When the initial uptake of MoCl5 after the inhibitor butylphosphonic acid (100 Pa; a layer with a one-molecule gap in each cell wherever it stays) on amorphous WO<sub>3</sub> surface (4.1 OH nm⁻²) representing the native oxide on W compared with the amorphous SiO<sub>2</sub> surface (4.1 OH nm⁻²) (precursor at 10 Pa) is calculated with transition-state theory on optB88-vdW//r2SCAN+rVV10 (no better than guessing on published processes) (remark: r2SCAN+rVV10 missed its lab check on sticking probabilities; first steps on ideal surfaces, not a film's selectivity; one patch of a glass that a learned potential made; the slab has a lower form; this approach missed its lab check on selectivity; uptake on oxidised W is rough), the log10 of the uptake rate on oxidised W over that on SiO2 (250 °C) is -0.4.